Computed values

PBEsol ΔSCF on r2SCAN+rVV10 geometries predicts that a surface Al atom (bonded to 5 O, and to Cl of the adsorbate; 0.2 Å below the adsorbate-free surface's top heavy atom; one of 2 alike) beside intact adsorbed HfCl4 on bare α-Al2O3(1-102) (coverage 0.82 per nm²) (remark: its lab check passed, but had no case like this) has an Al 2p3/2 BE shift from the substrate signal of 0.04 eV.

HSE06 ΔSCF on r2SCAN+rVV10 geometries gives a surface Al atom (bonded to 3 N, and to Cl of the adsorbate; 1.7 Å below the adsorbate-free surface's top heavy atom; one of 3 alike) beside intact adsorbed SiCl4 on AlN(0001), with three F for every four top Al atoms (coverage 1.00 per nm²) (remark: its lab check passed, but had no case like this; the slab has an unscreened polarization field; the slab's own field lowers the top's lines by roughly 0.55 eV against the substrate's; at best metastable, as a reacted form is lower; a bond of the surface opens) an Al 2p3/2 BE shift from the substrate signal of 0.52 eV.